Computed values

A Zn atom (bonded to 5 O at 1.92 to 2.41 Å) in amorphous InGaZnO4 of low density (5.53 g/cm³) (defect-free, quenched sample 2) was studied in LAK on r2SCAN geometries (remark: such values missed their lab check; a learned potential made the glass), where its ⁶⁷Zn quadrupole coupling constant (C_Q) equals -18.1 MHz.
The etch step (*O)3Ti(OH) + HF(g) → (*O)3TiF + H2O(g) (HF replacing OH; Ti in place of the reacting Si atom) on α-cristobalite SiO2 cut along the (101) plane and hydroxylated to 4.9 Q³ Si–OH groups per nm² (1.63 nm² surface cell) was studied in r2SCAN+rVV10, where its product Ti-F bond length (new bond) equals 1.76 Å.